Simulation summary

DD-PBE0 on HSE06 geometries gives the gallium–vacancy complex (Ga_Hf–V_O) in HfZrO4 (HZO) [#7] (polar orthorhombic phase, Hf and Zr in alternate (001) planes, charge -2, spin 1/2, on the O site with 2 Hf and 1 Zr at a mean 2.11 Å, about C1 symmetry, nucleus: Zr with 7 O at 2.05 to 2.30 Å, with the most spin) (remark: hardly checked against measurements for such a metal; the orbital term is left out, and may be large; the isotropic part lacks core polarization) a Zr-91 spin-dipolar hyperfine constant A_dip (A∥ = A_iso + 2A_dip) of -12.5 MHz.
r2SCAN on HSE06 geometries predicts that the carbon–magnesium complex (C_O–Mg_Zr) in baddeleyite (zirconium dioxide) (charge +1, spin 1/2, on the O site with 3 Zr at a mean 2.09 Å, about C1 symmetry, nucleus: Zr with 7 O at 2.05 to 2.30 Å, 3.0 Å from the atom with the most spin) (remark: this charge is never the stable one; the isotropic part lacks core polarization; in a test radical the isotropic part was over 25% off the all-electron value) has a Zr-91 spin-dipolar hyperfine constant A_dip (A∥ = A_iso + 2A_dip) of -3.11 MHz.